DFT results

| Formula | Space group | System | Method | Result | measured |
|---|---|---|---|---|---|
| tetragonal Al3BaLiN4 | I4/m, no. 87 | - | r2SCAN | ρ 4.30 g/cm^3; E_hull (compound itself excluded from the hull) 39 meV/atom; atomisation energy per atom 5.01 eV atom⁻¹ | - |
| AlB2-type titanium diboride | - | - | r2SCAN | modulus of elasticity in shear 266 GPa; Young's modulus of elasticity 596 GPa | shear modulus = 263 GPa, Young's modulus = 540 GPa (ceramic, hot pressed) |
| monoclinic Zn2Cd5Mg2S9 | C2, no. 5 | (1 0 -3) slab | r2SCAN+rVV10 | γ_surf 0.64 J m⁻² | - |
| rhombohedral InScAu2O4 | R-3m, no. 166 | - | r2SCAN+rVV10 | E_form -1.82 eV atom⁻¹ | - |
| orthorhombic Ni9Co | Cmcm, no. 63 | (0 1 0) slab | RPBE | energy of hydrogen adsorption with the revised Perdew–Burke–Ernzerhof (RPBE) functional -0.41 eV; OH adsorption energy using the revised PBE functional of Hammer, Hansen and Nørskov -0.02 eV; energy of adsorption of H minus that of OH using the Hammer–Hansen–Nørskov revised PBE (RPBE) functional -0.39 eV | - |
| InAsSe3 | R-3 | - | r2SCAN+rVV10 | modulus of elasticity in shear 20 GPa; Young's modulus of elasticity 49 GPa | - |
| monoclinic Cd3O2S | Cc, no. 9 | spin-paired calculation | r2SCAN | E_form -1.02 eV atom⁻¹ | - |
| orthorhombic CoCr2B2 | Cmmm, no. 65 | - | r2SCAN | total magnetic moment per atom 0.89 μB/atom | - |